Q: What does r2SCAN meta-GGA give for MgFeAl2Cr2O8 in Imm2?
A: The atomic volume is 10 Å³/atom.

Task: estimate the r2SCAN meta-GGA result for B13 C1 Li1 Mg1 in Ima2, no. 46.
Answer: D_calc 2.61 g/cc and energy of cohesion 5.93 eV atom⁻¹

Q: What does GGA-PBEsol give for LiCu4Sb in F-43m?
A: The shear modulus is 60 GPa and the Young's modulus is 151 GPa.

Q: What does r²SCAN+rVV10 give for an interstitial H atom in Al1 P1 Si2 in R3m, no. 160?
A: The change in cell volume induced by one extra hydrogen atom is 6.3 Å³ and the H-induced change in net cell magnetic moment (one atom added) is 0.00 μB.

Task: estimate the HSE06 hybrid DFT result for O2 Sn1 in Pbca, no. 61.
Answer: calculated smallest direct gap 3.06 eV
Measurements on O2 Sn1 (P42/mnm) find a band gap of 3.5 eV (approximate).

Task: estimate the r2SCAN meta-GGA result for Co3 Mn2 Si8 in P4/mmm, no. 123.
Answer: formation energy -0.3 eV atom⁻¹

Task: estimate the r2SCAN meta-GGA result for B1 Pt2 in P3̄m1, no. 164.
Answer: atomic volume 13 Å³/atom

Task: estimate the r2SCAN meta-GGA result for LuScPd in C2/m.
Answer: bulk modulus B 89 GPa

Task: estimate the r2SCAN meta-GGA result for NaCu6Rh9O18 in P31m.
Answer: formation energy -0.9 eV atom⁻¹

Q: What does r2SCAN meta-GGA give for Co7 Ga1 Y4 in R3̄m, no. 166 (remark: the magnetic order is undecided)?
A: The maximum on-site magnetic moment is 1.70 μB, the magnetisation μ0M is 0.53 T, the magnitude of the spin polarization at the Fermi level is 12 % and the energy gain of the FM state over the most stable alternative spin configuration is 3 meV per magnetic atom.

Q: What does r²SCAN+rVV10 give for Ga1 Mg1 N21 O1 P12 in P2₁/m, no. 11?
A: The atomic volume is 10 Å³/atom.

Task: estimate the HSE06 hybrid DFT result for B2 Eu1 O4 in Pccn, no. 56.
Answer: calculated smallest direct gap 3.22 eV and calculated band-gap energy (incl. SOC) 3.03 eV

Task: estimate the DD-r²SCANH with spin-orbit coupling result for Ba1 H1 Lu1 O2 in Imma, no. 74.
Answer: DD-r²SCANH Eg(min. direct) − Eg(fundamental) 0.55 eV

Task: estimate the r2SCAN meta-GGA result for the (130) surface of TiTa2Co2CuInSn2 in Imm2 (no spin).
Answer: surface energy σ 2.1 J m-2

Q: What does r²SCAN+rVV10 give for Hf22 Li1 Rb7 Te48 in P1, no. 1?
A: The magnetization M is 0.0 μB/atom.

Task: estimate the r2SCAN meta-GGA result for WOs3B6 in P-6m2.
Answer: magnetization M 0.0 μB/atom